DFT results

r2SCAN run on CaYPdGa (Amm2) finished: lightness in the CIE L*a*b* color space = 81, CIELAB red-green coordinate a* = -3, CIE b* = 6, CIELAB chroma C* = 6
r2SCAN run on orthorhombic Hf2NiN (Cmcm) finished: minimum hafnium–nitrogen bond distance d_min = 2.18 Å, Ni–Ni nearest-neighbor distance = 2.39 Å
r2SCAN+U run on TlBaMoF6 (P-31c) finished: average Bader volume of Tl = 30.1 Å^3, average Bader volume of Ba = 26.5 Å^3, average Bader volume of Mo = 13.2 Å^3, average Bader volume of F = 15.4 Å^3
r2SCAN run on hexagonal Nb4GeB2P (P-6m2) finished: real part of the dielectric function at 633 nm = 7.3, ε2 at 633 nm = 23
r2SCAN run on tetragonal La2Pt4Ga3P (P-4m2) (remark: metallic, and in good metals electrons carry most of the heat) finished: ratio of bulk modulus to shear modulus = 7.24, longitudinal sound velocity vL = 3.72 km/s, shear sound velocity = 1.27 km/s, mean sound velocity vm = 1.44 km/s, Debye characteristic temperature = 161 K, amorphous limit of the lattice thermal conductivity = 0.49 W m⁻¹ K⁻¹
r2SCAN run on orthorhombic Ag8TiSe6 (Pmn2_1) finished: Ti-site Vzz = 2.13 ×10²¹ V/m², titanium electric field gradient (EFG) asymmetry parameter = 0.25, magnitude of CQ(Ti) = 12.7 MHz, highest ν_NQR(Ti) = 2.70 MHz
r2SCAN + spin-orbit coupling run on monoclinic Mg(NO3)2·2H2O (P2_1/c) finished: VB spin splitting = 0.00 meV, VB spin-splitting coefficient α = 0.00 eV Å, conduction-band spin splitting = 0.00 meV, k-linear conduction-band spin-splitting coefficient = 0.00 eV Å
r2SCAN run on tetragonal CoGaSn2Te (P4/mmm) finished: Co-site Vzz = -4.73 ×10²¹ V/m², cobalt electric field gradient (EFG) asymmetry parameter = 0.00, magnitude of CQ(Co) = 48.1 MHz, highest ν_NQR(Co) = 10.3 MHz, Ga-site Vzz = -25.1 ×10²¹ V/m², gallium electric field gradient (EFG) asymmetry parameter = 0.00
r2SCAN run on orthorhombic YCuO3 (Pbcm) finished: electron effective mass m* = 2.80 m_0
r2SCAN run on monoclinic PtIrO4 (P2/m) finished: DOS at the Fermi level = 0.25 per eV per atom
r2SCAN+rVV10 run on rhombohedral K4Pu3ZrTe8 (R-3m) finished: minimum zirconium–tellurium bond distance d_min = 2.97 Å, minimum plutonium–tellurium bond distance d_min = 3.15 Å, minimum potassium–tellurium bond distance d_min = 3.45 Å
r2SCAN run on tetragonal Ti4NiBi2 (I4/mcm) finished: logarithmic derivative of the magnetic moment with respect to volume = 2.22, incompressibility K = 87.6 GPa